Computed values

- Zn(H$_{2}$PO$_{2}$)$_{2}$·H$_{2}$O (space group P2$_{1}$/c, monoclinic): DFT-r2SCAN calculated band gap 5.50 eV
- ZnInGeAs$_{3}$ (space group Cm, monoclinic): DFT-HSE06 calculated band gap 0.31 eV
- KTl2UCl6 (space group C2/m, monoclinic): DFT-HSE06 calculated band gap 2.02 eV
- Sr$_{2}$BiAlO$_{6}$ (space group Fm$\bar{3}$m, cubic): DFT-r2SCAN calculated band gap 0.92 eV
- RbSrCdBr$_{5}$ (space group C2/c, monoclinic): DFT-HSE06 calculated band gap 4.60 eV
- SrNiPdGa$_{2}$ (space group I$\bar{4}$m2, tetragonal): DFT-r2SCAN calculated band gap 0.00 eV
- RhAs$_{2}$ (rhodium diarsenide) (space group P2$_{1}$/c, monoclinic): DFT-HSE06 calculated band gap 0.73 eV; vs experiment: optical gap = 1.15 eV (300 K, direct)
- Ba$_{3}$Ti$_{4}$Ta$_{4}$O$_{21}$ (space group C2/c, monoclinic): DFT-r2SCAN calculated band gap 2.73 eV